Relaxed structures from a DFT study of interstitial H in amorphous In-Sn-Zn oxide (In:Sn:Zn = 1:1:1)

They can include metastable forms and reference structures, such as a clean host or a free molecule. Learned potentials proposed many of the starting structures, and made any amorphous part.

A periodic cell (HIn20O90Sn20Zn20, charge +1), relaxed in r2SCAN:
151
Lattice="12.3879 0 0 0 12.3879 0 0 0 12.3879" pbc="T T T"
O 3.424 5.528 0.087
In 10.763 6.839 0.093
O 12.078 0.413 0.176
Sn 1.48 1.39 0.17
O 2.954 12.345 0.169
O 2.666 3.022 0.348
O 0.058 3.2 0.305
In 7.473 1.912 0.399
Sn 1.516 4.783 0.377
O 4.626 10.333 0.41
O 7.363 12.231 0.464
O 5.404 7.506 0.833
O 9.665 1.785 0.949
O 11.822 8.733 0.893
O 0.344 6.304 1.088
Sn 7.441 7.61 1.097
O 9.962 10.899 1.131
O 10.297 4.54 1.6
Sn 1.258 8.297 1.695
O 1.894 10.242 1.684
Sn 10.838 0.25 1.752
O 9.537 7.41 1.841
O 4.691 4.258 1.923
Zn 4.287 6.292 2.027
O 7.397 5.806 2.149
Zn 5.102 9.312 2.119
In 8.035 11.089 2.095
O 1.664 1.264 2.198
Zn 11.944 3.538 2.261
O 7.15 2.417 2.39
O 7.146 9.134 2.435
O 4.376 1.123 2.544
O 1.405 4.239 2.499
Zn 10.703 8.977 2.488
In 3.053 11.879 2.518
O 2.438 6.981 2.782
In 3.229 2.914 2.954
Sn 9.231 5.705 3.021
O 11.263 2.002 3.074
Zn 6.364 4.351 3.123
O 11.904 11.685 3.166
O 9.36 0.123 3.259
In 9.101 2.229 3.297
In 0.524 5.965 3.409
O 12.35 8.082 3.356
O 4.167 10.302 3.511
O 6.664 11.773 3.487
Sn 6.033 1.292 3.732
O 4.996 7.129 3.8
O 9.675 9.838 3.834
In 0.561 1.004 4.029
O 8.556 4.088 3.991
O 10.925 5.628 4.116
O 5.122 3.106 4.271
Zn 8.038 9.092 4.322
O 2.171 12.029 4.539
O 8.259 7.078 4.57
O 2.109 2.304 4.748
Sn 10.523 11.436 4.749
O 7.722 1.744 4.962
In 3.158 6.937 4.955
Zn 2.809 10.177 4.989
Zn 5.521 10.939 4.975
O 5.082 0.521 5.297
O 3.212 4.865 5.35
O 6.368 5.157 5.431
H 8.737 6.78 5.375
O 2.025 8.566 5.431
O 0.757 5.859 5.53
Sn 6.141 7.208 5.519
In 0.024 8.427 5.45
O 6.577 9.322 5.516
O 11.61 0.621 5.616
O 11.984 10.391 5.686
Sn 3.241 0.772 5.942
In 7.991 3.628 6.049
Sn 4.842 3.985 6.136
O 11.861 3.481 6.243
In 1.587 3.79 6.247
Sn 11.2 5.406 6.25
Zn 8 0.502 6.405
O 3.761 11.11 6.443
O 9.318 11.463 6.373
O 9.211 5.25 6.506
O 4.42 7.401 6.535
O 10.987 7.483 6.554
Zn 10.967 1.893 6.96
O 3.588 2.567 6.961
In 0.321 11.693 7.113
O 6.301 3.065 7.23
O 1.735 0.826 7.299
O 9.093 2.222 7.325
O 6.697 11.759 7.313
O 6.945 7.405 7.382
Zn 6.9 9.64 7.532
Zn 8.175 6.046 7.935
O 4.679 5.043 8.038
O 1.658 10.446 8.119
O 11.528 5.638 8.271
O 11.327 0.307 8.353
O 1.534 3.783 8.395
Zn 5.052 7.471 8.413
Sn 3.594 10.725 8.401
O 11.212 9.672 8.513
In 9.682 11.161 8.512
Sn 11.106 7.634 8.638
O 5.197 9.557 8.569
O 4.165 0.278 8.828
In 2.625 1.897 8.947
Sn 6.247 0.261 9.005
Sn 5.809 3.802 9.145
O 9.246 7.106 9.092
O 7.743 4.523 9.166
O 8.125 9.828 9.151
In 2.905 5.045 9.289
O 8.33 0.306 9.4
In 8.735 2.442 9.401
Zn 0.595 9.713 9.496
O 0.487 7.789 9.553
O 6.568 2.083 9.769
Zn 12.139 4.687 9.771
O 3.621 6.91 9.849
O 3.924 3.296 10.09
O 10.685 2.498 10.346
O 6.254 7.706 10.26
O 3.425 10.069 10.349
In 11.684 0.618 10.398
Sn 8.321 8.259 10.439
O 1.284 1.377 10.524
Zn 1.887 7.311 10.736
O 10.168 11.502 10.708
O 6.085 11.601 10.687
O 1.324 5.266 10.803
In 5.503 9.597 10.893
O 5.795 4.813 11.125
Zn 7.781 5.1 11.077
O 10.321 8.389 11.059
O 10.834 5.152 11.248
O 0.695 10.659 11.169
Zn 8.176 11.53 11.176
Zn 4.88 6.678 11.412
O 8.427 3.336 11.589
O 8.356 6.689 11.893
In 11.157 10.133 11.898
O 7.578 9.309 12.044
Sn 2.531 10.375 12.104
Sn 10.399 3.424 12.188
O 5.442 1.937 12.328
Sn 4.514 3.692 12.272
O 2.254 8.322 12.316
Zn 5.13 12.346 12.368

A periodic cell (HIn20O90Sn20Zn20, charge +1), relaxed in HSE06:
151
Lattice="12.3879 0 0 0 12.3879 0 0 0 12.3879" pbc="T T T"
O 3.407 5.506 0.078
In 10.761 6.864 0.104
O 12.069 0.435 0.183
Sn 1.475 1.38 0.161
O 2.936 12.333 0.17
O 2.643 3.015 0.313
O 0.04 3.212 0.294
In 7.462 1.917 0.423
Sn 1.503 4.773 0.37
O 4.622 10.341 0.387
O 7.39 12.247 0.449
O 5.405 7.497 0.851
O 11.827 8.739 0.907
O 9.664 1.794 0.981
O 0.346 6.303 1.07
Sn 7.436 7.604 1.098
O 9.971 10.927 1.139
O 10.29 4.527 1.612
Sn 1.262 8.29 1.683
O 1.922 10.221 1.684
Sn 10.845 0.266 1.768
O 9.534 7.391 1.841
O 4.662 4.239 1.913
Zn 4.269 6.287 2.032
Zn 5.115 9.33 2.073
In 8.048 11.099 2.073
O 1.665 1.267 2.186
O 7.405 5.802 2.153
Zn 11.943 3.523 2.254
O 7.146 2.421 2.404
O 7.169 9.139 2.42
O 4.371 1.121 2.549
O 1.4 4.243 2.481
Zn 10.707 8.956 2.506
In 3.053 11.879 2.512
O 2.429 6.984 2.776
In 3.224 2.896 2.95
Sn 9.235 5.688 3.017
O 11.27 1.992 3.082
Zn 6.344 4.347 3.107
O 11.904 11.695 3.173
O 9.373 0.119 3.274
In 9.097 2.215 3.305
O 12.367 8.076 3.35
In 0.529 5.966 3.396
O 6.678 11.798 3.437
O 4.181 10.302 3.486
Sn 6.029 1.297 3.734
O 4.987 7.078 3.833
O 9.7 9.833 3.86
In 0.573 0.996 4.027
O 8.597 4.074 4.002
O 10.931 5.643 4.103
O 5.118 3.1 4.272
Zn 8.059 9.053 4.309
O 2.189 12.034 4.519
O 8.257 7.049 4.57
O 2.11 2.304 4.74
Sn 10.535 11.441 4.756
Zn 5.561 10.916 4.893
O 7.714 1.751 4.962
In 3.162 6.916 4.974
Zn 2.845 10.175 4.99
O 5.075 0.472 5.256
O 3.226 4.859 5.389
O 6.37 5.147 5.444
H 8.723 6.726 5.368
In 0.046 8.46 5.419
O 2.041 8.559 5.409
O 0.767 5.833 5.501
Sn 6.137 7.191 5.533
O 6.588 9.303 5.501
O 11.627 0.622 5.614
O 11.995 10.407 5.702
Sn 3.253 0.755 5.931
In 8.002 3.641 6.045
Sn 4.854 3.965 6.143
O 11.867 3.498 6.245
In 1.59 3.788 6.228
Sn 11.213 5.412 6.225
Zn 8.012 0.519 6.417
O 9.341 11.488 6.382
O 9.227 5.266 6.506
O 4.424 7.397 6.541
O 11.041 7.488 6.526
O 3.722 11.128 6.47
O 3.643 2.513 6.939
Zn 10.973 1.9 6.951
In 0.329 11.711 7.123
O 6.327 3.082 7.232
O 1.75 0.825 7.285
O 9.102 2.244 7.33
O 6.702 11.78 7.327
O 6.946 7.399 7.381
Zn 6.884 9.649 7.532
O 4.681 5.01 8.041
Zn 8.196 6.055 7.955
O 11.531 5.659 8.248
O 1.642 10.468 8.157
O 1.601 3.764 8.346
O 11.335 0.307 8.362
Zn 5.043 7.49 8.417
Sn 3.576 10.743 8.417
O 11.193 9.668 8.513
In 9.685 11.166 8.518
Sn 11.106 7.648 8.586
O 5.176 9.578 8.565
O 4.166 0.272 8.856
In 2.627 1.891 8.93
Sn 6.243 0.26 9.009
Sn 5.815 3.798 9.144
O 9.266 7.142 9.104
O 7.741 4.519 9.184
O 8.127 9.834 9.161
In 2.915 5.02 9.288
O 8.331 0.312 9.398
In 8.724 2.441 9.398
Zn 0.568 9.714 9.513
O 0.422 7.79 9.604
O 6.567 2.08 9.749
Zn 12.082 4.8 9.817
O 3.607 6.884 9.841
O 3.93 3.281 10.084
O 6.237 7.731 10.261
In 11.668 0.643 10.402
O 10.637 2.49 10.379
O 3.425 10.077 10.356
O 1.277 1.364 10.519
Sn 8.314 8.274 10.455
Zn 1.882 7.3 10.724
O 10.189 11.507 10.705
O 6.085 11.61 10.682
O 1.32 5.252 10.794
In 5.504 9.616 10.883
O 5.774 4.8 11.124
Zn 7.76 5.086 11.101
O 10.269 8.422 11.135
O 0.691 10.636 11.202
Zn 8.189 11.558 11.16
O 10.795 5.165 11.287
Zn 4.879 6.671 11.409
O 8.413 3.333 11.626
O 8.316 6.697 11.889
In 11.152 10.147 11.922
O 7.548 9.297 12.051
Sn 2.528 10.365 12.106
Sn 10.378 3.424 12.209
O 5.441 1.95 12.332
Sn 4.49 3.685 12.261
O 2.247 8.319 12.309
Zn 5.11 12.361 12.34

A periodic cell (In20O90Sn20Zn20), relaxed in r2SCAN:
150
Lattice="12.3879 0 0 0 12.3879 0 0 0 12.3879" pbc="T T T"
O 3.424 5.539 0.096
O 12.077 0.436 0.185
Sn 1.477 1.403 0.178
In 10.729 6.816 0.156
O 2.951 12.353 0.176
O 0.055 3.22 0.319
In 7.467 1.919 0.403
O 2.662 3.032 0.352
Sn 1.513 4.793 0.397
O 4.622 10.338 0.406
O 7.348 12.242 0.491
O 5.411 7.514 0.8
O 11.816 8.747 0.933
O 9.657 1.813 0.972
O 0.347 6.322 1.104
Sn 7.435 7.593 1.122
O 9.956 10.956 1.108
O 10.283 4.606 1.605
Sn 1.259 8.303 1.708
O 1.898 10.248 1.695
Sn 10.841 0.282 1.762
O 4.681 4.247 1.92
O 9.513 7.439 1.876
Zn 4.302 6.297 2.013
O 7.396 5.758 2.1
Zn 5.117 9.346 2.107
In 8.062 11.104 2.127
O 1.671 1.271 2.206
Zn 11.893 3.614 2.277
O 7.143 2.431 2.396
O 7.128 9.169 2.38
O 4.378 1.122 2.545
O 1.398 4.25 2.514
Zn 10.715 8.963 2.533
In 3.05 11.885 2.527
O 2.441 6.994 2.791
In 3.227 2.915 2.958
O 11.277 2.035 3.077
Zn 6.357 4.344 3.108
Sn 9.136 5.824 3.194
O 11.91 11.708 3.169
O 9.372 0.165 3.275
In 9.103 2.268 3.291
In 0.531 5.978 3.439
O 12.361 8.093 3.392
O 4.17 10.305 3.513
O 6.663 11.785 3.483
Sn 6.033 1.297 3.738
O 5.038 7.069 3.761
O 9.643 9.909 3.776
In 0.562 1.029 4.036
O 8.555 4.096 4.025
O 10.921 5.636 4.141
O 5.106 3.103 4.275
Zn 8.073 9.037 4.305
O 8.146 7.119 4.489
O 2.166 12.031 4.545
O 2.115 2.31 4.755
Sn 10.531 11.448 4.752
In 3.244 6.951 4.933
O 7.72 1.736 4.963
Zn 2.822 10.179 4.996
Zn 5.55 10.93 4.973
O 5.078 0.511 5.294
O 3.217 4.878 5.371
O 6.395 5.103 5.458
Sn 6.288 7.167 5.463
In 0.069 8.41 5.497
O 2.071 8.553 5.454
O 6.61 9.346 5.513
O 11.619 0.623 5.626
O 0.756 5.862 5.551
O 11.992 10.381 5.68
Sn 3.242 0.77 5.948
In 7.983 3.594 6.071
Sn 4.844 3.983 6.148
O 11.879 3.475 6.254
In 1.592 3.803 6.258
Sn 11.196 5.408 6.264
Zn 8.012 0.498 6.417
O 9.336 11.461 6.38
O 4.536 7.386 6.475
O 3.76 11.114 6.452
O 11.009 7.487 6.583
O 9.282 5.072 6.651
Zn 10.966 1.904 6.969
O 3.586 2.563 6.965
In 0.318 11.688 7.118
O 1.737 0.819 7.306
O 9.08 2.152 7.346
O 6.284 3.032 7.254
O 6.705 11.77 7.329
O 6.977 7.4 7.391
Zn 6.914 9.619 7.504
Zn 8.228 6.063 7.892
O 4.683 5.041 8.047
O 1.664 10.446 8.124
O 11.6 5.655 8.28
O 11.334 0.312 8.364
O 1.55 3.774 8.406
Zn 5.104 7.452 8.368
Sn 3.603 10.724 8.407
O 11.227 9.68 8.528
In 9.684 11.167 8.526
O 5.206 9.554 8.566
Sn 11.135 7.635 8.657
O 4.169 0.28 8.837
Sn 6.259 0.264 9.023
In 2.629 1.894 8.952
O 9.282 7.083 9.113
O 8.145 9.807 9.109
Sn 5.82 3.804 9.154
O 7.746 4.527 9.173
In 2.907 5.047 9.298
In 8.736 2.441 9.419
O 8.331 0.295 9.451
Zn 0.602 9.736 9.516
O 0.513 7.814 9.571
O 6.572 2.085 9.794
Zn 12.13 4.696 9.8
O 3.632 6.912 9.841
O 3.929 3.298 10.101
O 6.272 7.698 10.247
In 11.675 0.627 10.412
O 10.68 2.509 10.374
Sn 8.337 8.261 10.426
O 3.425 10.063 10.353
O 1.282 1.382 10.53
Zn 1.907 7.312 10.749
O 10.182 11.491 10.711
O 6.071 11.603 10.697
O 1.328 5.27 10.818
In 5.514 9.591 10.881
O 5.797 4.818 11.132
Zn 7.787 5.118 11.075
O 10.331 8.377 11.093
O 0.699 10.667 11.195
Zn 8.17 11.474 11.226
O 10.822 5.169 11.252
Zn 4.897 6.68 11.393
O 8.42 3.35 11.602
O 8.35 6.712 11.903
In 11.158 10.128 11.918
O 7.592 9.373 11.977
Sn 2.541 10.381 12.114
Sn 10.386 3.457 12.219
O 5.435 1.941 12.337
Sn 4.511 3.697 12.273
O 2.255 8.329 12.329
Zn 5.143 12.345 12.384

A periodic cell (HIn20O90Sn20Zn20, charge -1), relaxed in r2SCAN:
151
Lattice="12.3879 0 0 0 12.3879 0 0 0 12.3879" pbc="T T T"
O 3.445 5.528 0.108
In 10.72 6.771 0.148
O 12.11 0.396 0.181
Sn 1.483 1.407 0.173
O 2.963 12.357 0.151
O 0.092 3.209 0.29
In 7.534 1.885 0.41
O 2.691 3.025 0.362
Sn 1.535 4.789 0.398
O 4.621 10.35 0.375
O 7.35 12.203 0.49
O 5.389 7.551 0.803
O 9.694 1.76 0.858
O 11.825 8.724 0.9
O 0.345 6.305 1.099
Sn 7.438 7.642 1.061
O 9.972 10.907 1.141
O 10.288 4.595 1.558
Sn 10.837 0.275 1.742
Sn 1.261 8.319 1.703
O 1.898 10.265 1.675
O 4.726 4.231 1.902
O 9.514 7.455 1.858
O 7.375 5.826 2.008
Zn 4.328 6.3 2.033
Zn 5.122 9.368 2.057
O 1.719 1.26 2.191
Zn 11.889 3.615 2.24
In 8.071 11.119 2.157
O 7.227 2.339 2.404
O 7.119 9.184 2.366
O 4.401 1.135 2.529
O 1.403 4.25 2.512
Zn 10.703 9.01 2.49
In 3.082 11.888 2.499
O 2.433 7.006 2.78
O 11.359 1.97 2.939
In 3.241 2.915 2.954
Zn 6.427 4.273 2.984
Sn 9.065 5.862 3.18
O 11.899 11.667 3.157
O 9.38 0.178 3.275
In 0.484 5.994 3.389
O 12.342 8.124 3.365
In 9.154 2.294 3.489
O 4.18 10.303 3.48
O 6.662 11.781 3.509
Sn 6.033 1.3 3.741
O 4.998 6.968 3.817
O 9.617 9.902 3.78
O 8.259 4.191 3.925
In 0.579 0.991 3.983
O 10.864 5.605 4.103
O 5.108 3.143 4.273
Zn 8.034 9.044 4.295
O 8.094 7.132 4.491
O 2.175 12.015 4.517
O 2.126 2.282 4.743
Sn 10.534 11.431 4.744
O 7.605 1.734 5.014
In 3.182 6.931 4.966
Zn 2.833 10.182 4.962
Zn 5.54 10.939 4.982
H 10.01 2.716 5.05
O 5.04 0.516 5.275
O 3.181 4.87 5.439
O 2.075 8.585 5.447
O 0.733 6.046 5.481
Sn 6.246 7.17 5.491
In 0.073 8.392 5.486
O 6.572 9.342 5.508
O 11.662 0.613 5.611
O 6.405 5.14 5.704
O 11.975 10.366 5.698
Sn 3.221 0.76 5.938
In 7.962 3.592 6.067
O 11.984 3.583 6.219
Sn 4.842 3.976 6.168
Sn 11.206 5.461 6.231
In 1.644 3.73 6.316
Zn 7.995 0.49 6.429
O 3.757 11.109 6.44
O 9.334 11.475 6.367
Zn 10.771 2.091 6.509
O 4.493 7.389 6.501
O 9.297 5.058 6.618
O 10.975 7.506 6.585
O 3.556 2.567 6.972
In 0.298 11.716 7.114
O 1.739 0.827 7.309
O 6.246 2.968 7.276
O 6.684 11.746 7.323
O 9.038 2.142 7.367
O 6.966 7.442 7.408
Zn 6.903 9.606 7.508
Zn 8.208 6.057 7.836
O 4.666 5.022 8.083
O 1.654 10.458 8.106
O 11.618 5.647 8.259
O 11.335 0.165 8.431
Zn 5.085 7.439 8.382
Sn 3.592 10.717 8.392
O 1.541 3.758 8.473
In 9.688 11.147 8.526
O 5.191 9.547 8.566
O 11.191 9.627 8.555
Sn 11.128 7.603 8.67
O 4.171 0.269 8.836
Sn 6.265 0.261 9.014
In 2.636 1.87 8.976
O 7.742 4.521 9.144
O 9.265 7.047 9.087
O 8.134 9.799 9.118
Sn 5.833 3.779 9.153
In 2.924 5.031 9.343
O 8.328 0.273 9.436
In 8.763 2.413 9.422
O 0.538 7.803 9.53
Zn 0.582 9.729 9.477
O 6.584 2.067 9.815
Zn 12.177 4.643 9.754
O 3.633 6.914 9.857
O 3.943 3.268 10.123
O 6.262 7.692 10.251
O 3.411 10.061 10.337
In 11.684 0.579 10.42
O 10.712 2.479 10.353
Sn 8.338 8.233 10.399
O 1.293 1.364 10.532
Zn 1.899 7.325 10.743
O 6.08 11.586 10.684
O 1.34 5.282 10.828
O 10.14 11.467 10.755
In 5.499 9.583 10.857
Zn 7.798 5.102 11.048
O 5.804 4.815 11.127
O 10.341 8.332 11.065
O 10.858 5.142 11.214
O 0.685 10.653 11.165
Zn 8.168 11.463 11.22
Zn 4.889 6.676 11.411
O 8.436 3.34 11.57
O 8.365 6.696 11.868
In 11.146 10.094 11.9
O 7.6 9.324 11.979
Sn 2.525 10.393 12.091
Sn 10.41 3.43 12.182
Sn 4.542 3.675 12.269
O 2.255 8.338 12.322
O 5.489 1.932 12.352
Zn 5.172 12.345 12.372

A periodic cell (HIn20O90Sn20Zn20, charge -1), relaxed in HSE06:
151
Lattice="12.3879 0 0 0 12.3879 0 0 0 12.3879" pbc="T T T"
O 3.433 5.503 0.105
O 12.102 0.417 0.193
Sn 1.479 1.401 0.169
In 10.716 6.783 0.153
O 2.944 12.347 0.156
O 2.674 3.019 0.334
O 0.081 3.216 0.284
In 7.53 1.886 0.433
Sn 1.526 4.779 0.396
O 4.618 10.357 0.352
O 7.369 12.214 0.484
O 5.392 7.544 0.814
O 9.691 1.775 0.9
O 11.83 8.727 0.907
O 0.342 6.3 1.083
Sn 7.433 7.641 1.057
O 9.982 10.931 1.153
O 10.283 4.588 1.561
Sn 1.263 8.319 1.689
O 1.922 10.249 1.672
Sn 10.843 0.289 1.76
O 4.707 4.211 1.897
O 9.51 7.442 1.855
O 7.377 5.833 2.007
Zn 4.312 6.298 2.04
Zn 5.134 9.385 2.02
In 8.086 11.131 2.148
O 1.722 1.264 2.184
Zn 11.888 3.604 2.235
O 7.138 9.193 2.346
O 7.215 2.336 2.417
O 4.399 1.131 2.538
O 1.4 4.258 2.5
Zn 10.705 8.998 2.501
In 3.08 11.891 2.493
O 2.422 7.015 2.765
O 11.37 1.964 2.954
In 3.242 2.899 2.951
Zn 6.419 4.274 2.986
Sn 9.062 5.854 3.171
O 11.897 11.677 3.168
O 9.393 0.178 3.291
In 0.484 6.006 3.366
O 12.353 8.132 3.352
In 9.141 2.283 3.492
O 4.195 10.312 3.457
O 6.68 11.805 3.478
Sn 6.028 1.305 3.749
O 4.976 6.923 3.846
O 9.629 9.906 3.795
O 8.266 4.188 3.914
In 0.589 0.982 3.981
O 10.863 5.617 4.085
O 5.095 3.136 4.28
Zn 8.045 9.022 4.283
O 8.077 7.115 4.476
O 2.188 12.017 4.501
O 2.134 2.269 4.736
Sn 10.546 11.432 4.754
Zn 5.572 10.922 4.914
O 7.599 1.745 5.018
H 10.008 2.753 5.029
In 3.173 6.91 4.994
Zn 2.866 10.184 4.958
O 5.035 0.478 5.247
O 0.723 6.098 5.441
O 2.094 8.586 5.429
O 3.17 4.863 5.498
Sn 6.243 7.156 5.495
In 0.096 8.405 5.456
O 6.576 9.328 5.497
O 11.674 0.617 5.613
O 6.4 5.132 5.7
O 11.987 10.372 5.709
Sn 3.231 0.743 5.929
In 7.972 3.607 6.061
O 12.01 3.614 6.2
Sn 4.847 3.966 6.175
Sn 11.221 5.476 6.199
In 1.666 3.671 6.332
Zn 8.012 0.508 6.443
O 9.358 11.495 6.375
Zn 10.782 2.119 6.478
O 4.501 7.379 6.504
O 3.722 11.128 6.464
O 9.317 5.068 6.609
O 11.001 7.518 6.557
O 3.589 2.528 6.954
In 0.305 11.73 7.12
O 1.747 0.835 7.296
O 6.266 2.987 7.272
O 6.691 11.764 7.333
O 9.057 2.165 7.369
O 6.972 7.432 7.398
Zn 6.89 9.605 7.507
Zn 8.231 6.059 7.852
O 4.669 4.991 8.091
O 1.643 10.481 8.14
O 11.627 5.666 8.231
Zn 5.083 7.449 8.382
Sn 3.578 10.732 8.404
O 11.354 0.13 8.46
O 1.587 3.733 8.459
In 9.691 11.146 8.535
Sn 11.127 7.614 8.618
O 5.172 9.564 8.561
O 11.171 9.62 8.56
O 4.173 0.261 8.858
Sn 6.267 0.252 9.017
In 2.639 1.854 8.979
O 9.284 7.073 9.097
O 8.138 9.795 9.121
Sn 5.841 3.77 9.151
O 7.742 4.512 9.159
O 8.331 0.272 9.43
In 8.757 2.404 9.419
In 2.938 5.001 9.352
Zn 0.557 9.732 9.491
O 0.482 7.803 9.569
O 6.587 2.059 9.79
Zn 12.146 4.74 9.783
O 3.622 6.886 9.853
O 3.952 3.247 10.119
O 6.248 7.713 10.249
O 3.41 10.071 10.342
In 11.672 0.586 10.435
O 10.668 2.455 10.388
Sn 8.335 8.241 10.41
O 1.288 1.347 10.536
Zn 1.895 7.316 10.729
O 6.085 11.587 10.678
O 1.343 5.271 10.825
In 5.496 9.595 10.845
O 10.147 11.466 10.765
O 5.785 4.798 11.127
Zn 7.78 5.083 11.071
O 10.293 8.354 11.133
O 10.832 5.144 11.239
O 0.677 10.636 11.192
Zn 8.172 11.465 11.214
Zn 4.891 6.666 11.408
O 8.426 3.33 11.6
O 8.327 6.701 11.862
In 11.138 10.099 11.921
O 7.578 9.317 11.976
Sn 2.52 10.388 12.089
Sn 10.395 3.427 12.199
Sn 4.526 3.666 12.267
O 2.244 8.341 12.311
O 5.493 1.941 12.352
Zn 5.17 12.352 12.355

A periodic cell (HIn20O90Sn20Zn20, charge +1), relaxed in r2SCAN:
151
Lattice="12.3879 0 0 0 12.3879 0 0 0 12.3879" pbc="T T T"
Zn 5.081 0.03 0.019
O 3.395 5.558 0.085
In 10.742 6.883 0.132
O 2.944 12.349 0.147
O 12.074 0.437 0.168
Sn 1.474 1.397 0.161
O 2.644 3.036 0.34
O 0.04 3.224 0.319
In 7.436 1.955 0.43
Sn 1.49 4.789 0.39
O 4.598 10.317 0.389
O 7.299 12.287 0.491
O 5.419 7.466 0.824
O 11.792 8.748 0.926
O 9.644 1.793 0.985
O 0.347 6.331 1.104
O 9.934 10.977 1.06
Sn 7.409 7.414 1.274
O 10.299 4.542 1.678
Sn 1.254 8.306 1.701
O 1.883 10.251 1.678
Sn 10.852 0.266 1.754
O 4.639 4.252 1.925
O 9.518 7.357 1.885
Zn 4.22 6.276 2.004
Zn 5.103 9.308 2.035
O 7.435 5.595 2.131
In 8.06 11.096 2.062
O 1.681 1.261 2.191
Zn 11.936 3.575 2.307
O 7.142 9.136 2.297
O 7.132 2.448 2.428
O 4.407 1.072 2.473
O 1.409 4.25 2.51
In 3.05 11.858 2.514
Zn 10.724 8.905 2.553
O 2.452 7.013 2.808
In 3.223 2.862 2.919
O 11.299 1.987 3.061
Zn 6.285 4.299 3.136
Sn 9.219 5.723 3.193
O 11.907 11.673 3.157
O 9.369 0.131 3.261
In 9.115 2.223 3.274
In 0.578 5.979 3.448
O 0.003 8.102 3.397
O 6.674 11.738 3.439
O 4.152 10.232 3.479
Sn 6.035 1.255 3.717
O 5.046 7.051 3.747
O 9.651 9.886 3.749
In 0.566 0.992 4.03
O 8.703 4.03 4.084
O 10.984 5.67 4.161
O 5.068 3.038 4.278
Zn 8.087 9.046 4.286
O 8.146 7.109 4.39
O 2.17 12.004 4.52
O 2.127 2.286 4.731
Sn 10.521 11.431 4.737
Zn 5.531 10.86 4.833
O 7.702 1.708 4.95
In 3.284 6.954 4.979
Zn 2.809 10.169 4.995
O 5.039 0.416 5.205
O 3.256 4.891 5.389
O 6.411 5.047 5.36
Sn 6.336 7.103 5.372
In 0.097 8.409 5.505
O 2.111 8.534 5.526
O 6.634 9.311 5.522
O 11.594 0.612 5.607
O 0.804 5.863 5.567
O 11.985 10.371 5.675
Sn 3.244 0.747 5.937
In 8.005 3.554 6.046
Sn 4.864 3.957 6.146
O 11.914 3.464 6.237
In 1.625 3.779 6.226
Sn 11.252 5.395 6.261
Zn 8.056 0.534 6.431
O 9.299 11.439 6.357
O 4.678 7.361 6.493
O 3.723 11.108 6.461
O 9.336 5.021 6.595
O 11.032 7.473 6.582
O 3.618 2.535 6.944
Zn 10.979 1.914 6.957
In 0.296 11.7 7.107
O 1.71 0.841 7.266
O 6.321 3.075 7.281
O 7.187 7.163 7.319
O 6.626 11.964 7.315
O 9.088 2.146 7.366
Zn 6.786 10.003 7.401
H 7.799 7.905 7.454
O 4.697 5.056 8.037
Zn 8.443 5.797 8.035
O 1.623 10.465 8.13
O 11.307 0.331 8.342
O 11.543 5.642 8.304
O 1.578 3.783 8.361
Zn 5.034 7.543 8.404
Sn 3.553 10.764 8.415
O 5.194 9.619 8.514
O 11.231 9.679 8.517
In 9.678 11.154 8.507
Sn 11.127 7.648 8.647
O 4.105 0.326 8.802
O 8.176 9.667 8.778
In 2.598 1.919 8.928
Sn 6.182 0.361 9.052
O 9.273 7.09 9.129
Sn 5.819 3.852 9.181
O 7.781 4.482 9.272
In 2.894 5.061 9.277
In 8.733 2.41 9.448
O 8.268 0.262 9.47
Zn 0.588 9.73 9.522
O 0.483 7.804 9.599
O 6.574 2.141 9.833
O 3.608 6.927 9.829
Zn 12.065 4.738 9.855
O 3.924 3.331 10.099
O 6.226 7.752 10.172
O 3.404 10.04 10.326
In 11.669 0.649 10.39
O 10.654 2.527 10.4
Sn 8.294 8.334 10.367
O 1.268 1.397 10.514
O 10.198 11.511 10.662
O 5.907 11.723 10.696
O 1.302 5.26 10.808
Zn 1.889 7.304 10.759
In 5.514 9.68 10.854
O 5.79 4.87 11.135
O 10.281 8.418 11.078
Zn 7.789 5.146 11.164
O 0.697 10.654 11.199
Zn 8.162 11.556 11.232
O 10.755 5.192 11.305
Zn 4.899 6.724 11.377
O 8.41 3.39 11.677
O 7.585 9.674 11.674
O 8.238 6.832 11.911
In 11.145 10.152 11.901
Sn 2.536 10.372 12.099
O 5.418 2.004 12.338
Sn 10.372 3.451 12.267
Sn 4.483 3.736 12.257
O 2.256 8.32 12.33
